Calculated properties

PBEsol ΔSCF on r2SCAN geometries gives an N atom (bonded to 4 Ti at 1.85 to 2.42 Å; 2.2 Å from the defect's centre; 0.4 Å into the electrode from the electrode's outer plane that the polarization points towards) at interstitial O (2.6 Å into the electrode from the electrode's outer plane that the polarization points towards) in a stack of orthorhombic Hf0.5Zr0.5O2 between TiN(111) electrodes (remark: atoms' shifts narrowly missed their lab check; one small model of the interface; a lower structure may be missing; the stack's own moments are left out) a core-level N 1s binding energy (from the Fermi level, calibrated to one measured line) of 396.57 eV, a core-level N 1s binding-energy shift (relative to the mean line inside the electrode without the defect) of -0.74 eV, an initial-state part of the N 1s shift (relative to the mean line inside the electrode without the defect) of -0.55 eV and a final-state (screening) part of the N 1s shift (relative to the mean line inside the electrode without the defect) of -0.19 eV. PBEsol ΔSCF on HSE06 geometries gives an N atom (bonded to 3 Si at 1.73 to 1.77 Å; 2.8 Å from the defect's centre; 0.3 Å into the amorphous SiO2 from the interface) at a regular Si-Si bond with added S (charge 0; 0.9 Å into the Si from the interface) in a stack of nitrided SiO2 layer on (001)-oriented Si (remark: atoms' shifts narrowly missed their lab check; one small model of the interface) a core-level N 1s binding energy (from the valence band maximum of Si, calibrated to one measured line) of 397.53 eV. HSE06 ΔSCF on r2SCAN+rVV10 geometries gives an N atom (in C2H6N; bonded to 2 C, and to Si of the surface) of reacted Zr(NMe2)4 (split into C6H18FN3Zr (with F from the slab, with no bond to the surface) and C2H6N (on Si)) on β-phase Si3N4(0001) with F and NH densities of 6.0 and 6.0 per nm² (at a coverage of 0.67/nm²) (remark: its lab check passed, but had no case like this; other products may be lower) a core-level N 1s binding energy (from the vacuum level of the adsorbate-free surface, calibrated to one measured line) of 403.83 eV and a core-level N 1s binding-energy shift (relative to the substrate's own line) of 1.04 eV. r2SCAN ΔSCF on r2SCAN+rVV10 geometries predicts that an N atom (bonded to 2 C and Hf; N-C 1.44 to 1.46 Å, N-Hf 2.04 Å) of intact adsorbed Hf(NMe2)4 on hydroxylated (-111) surface of monoclinic HfO2 (2.3 terminal OH/nm², 2.3 bridging OH/nm², 2.3 H2O/nm²) (at a coverage of 0.76/nm²) (remark: its lab check passed, but had no case like this; at best metastable, as a reacted form is lower; a bond of the surface opens) has a core-level N 1s binding energy (from the vacuum level of the adsorbate-free surface, calibrated to one measured line) of 402.39 eV. r2SCAN ΔSCF on r2SCAN+rVV10 geometries gives an N atom (bonded to 2 H and C) of intact adsorbed aniline on bare 2×2 adatom–rest-atom reconstructed (111) face of Si (at a coverage of 0.65/nm²) (remark: the real surface's full reconstruction is left out) a core-level N 1s binding energy (from the vacuum level of the adsorbate-free surface, calibrated to one measured line) of 404.22 eV. PBEsol ΔSCF on r2SCAN+rVV10 geometries gives an N atom (in Cl3H2NTa; bonded to 2 H and Ta) of the adsorbed product of the step O-TaCl4* + NH3 → O-TaCl3(NH2)* + HCl (earlier: TaCl5 binds at O-H and loses Cl as HCl) on SiO2(101) (α-cristobalite, single SiOH: 4.9 nm⁻²) (at a coverage of 0.61/nm²) (remark: its lab check passed, but had no case like this; the product may have lower forms) a core-level N 1s binding energy (from the vacuum level of the adsorbate-free surface, calibrated to one measured line) of 404.53 eV. r2SCAN ΔSCF on r2SCAN+rVV10 geometries gives an N atom (bonded to 3 H, and to Al of the surface) of intact adsorbed NH3 on Al2O3 (amorphous, bare surface) (at a coverage of 0.90/nm²) (remark: one small patch, and a learned potential made the glass) a core-level N 1s binding energy (from the vacuum level of the adsorbate-free surface, calibrated to one measured line) of 407.71 eV. RPBE ΔSCF on r2SCAN+rVV10 geometries predicts that an N atom (in H3N2; bonded to H and N, and to 3 Ti of the surface) of the adsorbed product of the step N2H4 → NHNH2* + H* (N2H4 dissociates at a bond to H) on clean (0001) surface of titanium (at a coverage of 0.84/nm²) (remark: its lab check passed, but had no case like this; the product may have lower forms) has a core-level N 1s binding energy (from the Fermi level, calibrated to one measured line) of 399.16 eV. r2SCAN ΔSCF on r2SCAN+rVV10 geometries predicts that an N atom (in C6H18N3Sn; bonded to 2 C and Sn, and to Si of the surface) of reacted Sn(NMe2)4 (split into C6H18N3Sn (on Ge and Si) and C2H6N (on Si)) on adsorbate-free (100) surface of Si0.5Ge0.5 with p(2×2)-ordered tilted dimers (at a coverage of 0.82/nm²) (remark: its lab check passed, but had no case like this; one random arrangement of the alloy; other products may be lower) has a core-level N 1s binding energy (from the vacuum level of the adsorbate-free surface, calibrated to one measured line) of 404.28 eV. HSE06 ΔSCF on r2SCAN+rVV10 geometries predicts that an N atom (in C2H6N; bonded to 2 C, and to Ga of the surface) of the adsorbed product of the step Ti(NMe2)4 → Ti(NMe2)3* + NMe2* on bare GaAs(110) surface (at a coverage of 0.74/nm²) (remark: its lab check passed, but had no case like this; the product may have lower forms) has a core-level N 1s binding energy (from the vacuum level of the adsorbate-free surface, calibrated to one measured line) of 402.21 eV. r2SCAN ΔSCF on r2SCAN+rVV10 geometries predicts that a surface N atom (bonded to 3 Al, and to Si of the adsorbate; 0.2 Å above the adsorbate-free surface's top heavy atom) beside reacted SiHCl3 (split into Cl2HSi (on Al and N) and Cl (on Al)) on bare AlN(10-10) surface (at a coverage of 1.08/nm²) (remark: its lab check passed, but had no case like this; other products may be lower) has a core-level N 1s binding energy (from the vacuum level of the adsorbate-free surface, calibrated to one measured line) of 402.50 eV, a core-level N 1s binding-energy shift (relative to the substrate's own line) of 1.39 eV, an initial-state part of the N 1s shift (relative to the substrate's own line) of 1.19 eV and a final-state (screening) part of the N 1s shift (relative to the substrate's own line) of 0.20 eV. PBEsol ΔSCF on r2SCAN+rVV10 geometries predicts that an N atom (bonded to 2 C and Si) of intact adsorbed SiH3(NiPr2) on clean anatase TiO2(101) surface (at a coverage of 0.86/nm²) (remark: its lab check passed, but had no case like this) has a core-level N 1s binding energy (from the vacuum level of the adsorbate-free surface, calibrated to one measured line) of 403.62 eV. RPBE ΔSCF on r2SCAN+rVV10 geometries predicts that a surface N atom (bonded to 5 Ta, and to Mo of the adsorbate; 0.6 Å below the adsorbate-free surface's top heavy atom) beside intact adsorbed MoCl5 on uncovered, distorted (100) face of TaN in its cubic phase (at a coverage of 0.65/nm²) (remark: its lab check passed, but had no case like this; the thin slab distorts; the surface is metastable, as it has a lower form; may be in another magnetic state; the slab is probably too thin, so it may be 0.4 eV off) has a core-level N 1s binding energy (from the Fermi level, calibrated to one measured line) of 398.01 eV and a core-level N 1s binding-energy shift (relative to the substrate's own line) of -0.44 eV. LAK ΔSCF on r2SCAN geometries gives an N atom (bonded to 6 Ti at 2.10 to 2.20 Å; 2.9 Å from the defect's centre; 4.3 Å into the electrode from the electrode's other outer plane) at O on N's site (4.3 Å into the electrode from the electrode's outer plane) in a stack of MIM structure with a monoclinic ZrO2(010) dielectric, TiN(001) electrodes and 5.5 × 10¹⁴ cm⁻² of excess O (remark: atoms' shifts narrowly missed their lab check; one small model of the interface) a core-level N 1s binding energy (from the Fermi level, calibrated to one measured line) of 397.07 eV and a core-level N 1s binding-energy shift (relative to the mean line inside the electrode without the defect) of -0.05 eV. r2SCAN ΔSCF on r2SCAN+rVV10 geometries predicts that an N atom (in C6H18N3Sn; bonded to 2 C and Sn; one of 2 alike) of reacted Sn(NMe2)4 (split into C6H18N3Sn (on Cu) and C2H6N (on Cu)) on clean (111) surface of copper (at a coverage of 0.67/nm²) (remark: its lab check passed, but had no case like this; other products may be lower) has a core-level N 1s binding energy (from the Fermi level, calibrated to one measured line) of 397.48 eV.